CuNi4Ca2Ge3 [No. 115], neutral Ni_Ge defect (4-fold site), 30-atom simulation cell, with respect to the elemental phases / rMS-RPBEl (remark: doubtful: it includes the strain energy of another functional's geometry) / ΔEf: 1.56 eV
ZnLa2Ca [No. 123], neutral V_Zn defect, 32-atom simulation cell, with respect to the elemental phases / HSE06 (remark: doubtful: it includes the strain energy of another functional's geometry) / ΔEf: 1.53 eV
InKO2 [No. 166], neutral V_K defect, 28-atom simulation cell, with respect to the elemental phases / MS0 (remark: doubtful: it includes the strain energy of another functional's geometry) / ΔEf: 3.37 eV
Ga5In2Sb7 [No. 160], neutral V_Ga defect (site 4 of 5), 42-atom simulation cell, with respect to the elemental phases / GGA-PBEsol (remark: doubtful) / ΔEf: 2.04 eV
zinc-blende ZnPo, neutral Zn_i defect, Zn-rich limit, 32-atom supercell / GGA-PBEsol (remark: doubtful) / ΔEf: 1.37 eV
SnGaAg4 [No. 12], neutral B_i defect, 24-atom simulation cell, with respect to the elemental phases / GGA-PBEsol / ΔEf: 1.78 eV
WZrN [No. 129], neutral V_Zr defect, 24-atom simulation cell, with respect to the elemental phases / r²SCAN+D3(BJ)-ATM / ΔEf: 2.36 eV
Pb7S5SeTe [Imm2], neutral S vacancy (site 2 of 5), 28-atom cell, from the pure elements / r²SCAN / ΔEf: 2.51 eV